DFT results

Formula; Symmetry; System; Method; Result
Fe1 Mn2 Pb3; No. 65; using the Mn2FeSn3 cell parameters; PBEsol; "avg. NN distance rNN 2.640 Å; mean distance between the lead site and the 6 closest atoms 2.658 Å"
B3 N4 Sc1; No. 8; -; GFN1-xTB (tight binding); K0 99 GPa